In3Ga5Se5S3 in P3m1 was studied in HSE06+D3(BJ) (remark: without LO-TO splitting), where its highest zone-center phonon frequency equals 331 cm-1.
MgB2C2 in I4/mcm was studied in DFT-PBEsol (remark: without LO-TO splitting), where its highest zone-center phonon frequency equals 1390 cm-1.
In4AlGaP4Sb2 in P1 (keeping the In4AlGaAs4Sb2 lattice) was studied in hybrid DFT (HSE06), where its theoretical band gap equals 0.44 eV.
Lu7InO12 in Pm was studied in DFT-PBEsol, where its formation energy equals -3.25 eV/atom.